Calculated properties

LiAsF<sub>6</sub>·3H<sub>2</sub>O (space group P6<sub>3</sub>mc) by r2SCAN+rVV10 => magnetic moment per atom 0.0 μB/atom
LiBiSe<sub>2</sub> (space group Fd-3m) by r2SCAN+rVV10 => mean atomic volume 24 A^3/atom
RbLu2O2F3 (space group Cmmm) by r2SCAN => ε(0) 9
Ca<sub>2</sub>TlIn<sub>3</sub> (space group P3m1) by r2SCAN => E<sub>f</sub> -0.5 eV/atom